compound & method & interface energy [J/m²] \\
\hline
Lu/3C-SiC(100) & r2SCAN & 0.67 \\
Fe$_5$Si$_3$/Si(100) & r2SCAN & 1.11 \\
TiCo$_2$/4H-SiC(000$\bar{1}$) & r2SCAN & 1.27 \\
MoN/6H-SiC(0001) & r2SCAN & -1.70 \\
Hf/AlGaAs$_2$(001) & r2SCAN & -0.48 \\
ErSi/ZnO(0001) & r2SCAN & -4.20 \\
PdCu on InGaP2(110) & r2SCAN & 0.00 \\
PdSn$_4$/ZnSe(110) & r2SCAN & 0.65 \\
HfNi$_2$Si$_2$/AlGaN$_2$(10$\bar{1}$0) & r2SCAN & 1.46 \\
Yb/CdS(000$\bar{1}$) & r2SCAN & -5.06 \\
CoPt3 on 4H-SiC(000-1) & r2SCAN & -0.58 \\
Pt on InAlAs2(110) & r2SCAN & -0.95 \\
TiZn$_3$/CdZnTe$_2$(001) & r2SCAN & 0.87 \\
Yb3Si5 on Cd2SeTe(001) & r2SCAN & -0.15 \\
TaN on ZnTe(110) & r2SCAN & 0.82 \\
TiCo$_2$/BAs(110) & r2SCAN & 0.71 \\